Calculated properties

crystal & symmetry & case & method & remark & result \\
\hline
CoAg & P-6m2 & - & rSCAN & - & computed bandgap 0.0 eV \\
ordered PbS₀.₂₅Se₀.₇₅ & #74 & - & GGA-PBEsol & - & D_calc 8.244 g/cm^3; ⟨dNN⟩ 2.990 Å; a-axis lattice constant 6.047 Å; b-axis length 6.047 Å; length of lattice vector c 24.19 Å \\
Na2ZnSiO4 & Pc & +2.4% biaxial strain in the (001) plane & GGA-PBE & - & electron effective mass 0.42 mₑ \\
aluminum hafnium vanadium oxide (AlHf₂VO₈) & #82 & +3.6% biaxial strain in (001), no Poisson relaxation & PET-OMat-S (machine-learned potential) & - & strain energy 42.89 meV per atom; mean in-plane stress σ∥ (positive = tensile) 16.77 GPa \\
nickeline (nickel arsenide) & #194 & external pressure of 10 GPa & GGA-PBE & - & min. optical phonon freq. at Γ (imag. as negative) 137.2 1/cm \\
Al₄NAsSb₂ & #160 & lattice parameters set to Ga₄NAsSb₂ values & DFT-LDA & - & ⟨dNN⟩ 2.300 Å; mean radius of the first coordination shell around the aluminum site 2.393 Å \\
InVO4 & Cmmm & - & GGA-PBE & - & electron effective mass 0.81 mₑ \\
MnFePt2 & I-4m2 & - & GGA-PBEsol & - & net magnetic moment μ 0.1 μB per atom \\
Sr2ZrNbO6 & P4/mmm & - & PET-OMat-S (machine-learned potential) & - & mean atomic volume 14 Å³/atom \\
Nb₃VC₃Si & #156 & under uniaxial strain of -3% in the [1-100] direction & GGA-PBE & - & computed bandgap 0.0 eV \\
CrS2 & P-3m1 & - & rVV10 & - & net magnetic moment μ 0.7 μB per atom \\
silver indium oxide (AgInO₂) & #123 & - & PBEsol+D3 & doubtful: it includes the strain energy of another functional's geometry & formation energy from the elements -0.4 eV per atom \\